First-principles data

At the PBEsol on r²SCAN geometries level, the recoil ejection of OH from the surface of hydroxylated monoclinic HfO2(-111), with 2.3 terminal OH, 2.3 bridging OH and 2.3 H2O per nm² (center-of-mass impulse on OH along the outward normal, with its O atom 0.56 Å below the highest atom and 1 O-Hf bond to the substrate, cell area 1.31 nm², T = 0 K) (remark: not checked against measurements) shows a rigid separation energy of neutral OH from the surface (no atoms relaxed) of 6.32 eV.
According to PBEsol on r²SCAN geometries, the recoil ejection of AlCl2 from the surface of initially clean Al(100) with 18.9 Cl atoms added per nm² (recoil group: whole AlCl2, direction: outward normal, Al-Cl bonds to surface: 2, depth of group's Al below highest atom: 1.30 Å, cell: 1.27 nm², temperature: 0 K) (remark: the same calculation in r2SCAN missed its lab check on differences between elements' cohesive energies) has a rigid separation energy of neutral AlCl2 from the surface (no atoms relaxed) of 2.41 eV.
According to r2SCAN meta-GGA, the recoil ejection of Br from the surface of rearranged amorphous Al2O3 with OH, then modified by replacing OH with Br (0.9 per nm²) (bromine at a depth of 0.55 Å from the slab's highest atom, attached through 1 Br–Al bond, recoiling perpendicularly outward, 0 K, 1.11 nm² cell) (remark: not checked against measurements; a learned potential made the glass) has a rigid dissociation energy for loss of neutral Br (no atoms relaxed) of 5.05 eV.
At the PBEsol on r²SCAN geometries level, the recoil ejection of InCl from the surface of a-InGaZnO4 with OH (reconstructed) + 0.9 HCl nm⁻² (recoil group: whole InCl, direction: outward normal, In-O bonds to surface: 5, depth of group's In below highest atom: 1.94 Å, cell: 1.16 nm², temperature: 0 K) (remark: not checked against measurements; a learned potential made the glass) shows a rigid separation energy of neutral InCl from the surface (no atoms relaxed) of 7.74 eV.
At the RPBE on r²SCAN geometries level, the recoil ejection of TiF from the surface of initially adsorbate-free TiN(100) slab with F added at an areal density of 16.8 nm⁻² (recoil group: whole TiF, direction: outward normal, Ti-N bonds to surface: 5, depth of group's Ti below highest atom: 1.80 Å, cell: 0.71 nm², temperature: 0 K) (remark: not checked against measurements) shows a rigid separation energy of neutral TiF from the surface (no atoms relaxed) of 7.69 eV.
According to r²SCAN+rVV10 on r²SCAN geometries, the recoil ejection of SiHCl2 from the surface of hydrogen-terminated silicon (110) surface (one H per topmost atom) after uptake of 2.4 HCl per square nanometer (whole SiHCl2 group kicked along the outward surface normal, 1 Si–Si bond to the surface, group's Si atom 1.19 Å below the topmost atom, 1.25 nm² cell, 0 K) (remark: the same calculation in r2SCAN missed its lab check on differences between elements' cohesive energies) has a rigid separation energy of neutral SiHCl2 from the surface (no atoms relaxed) of 3.24 eV.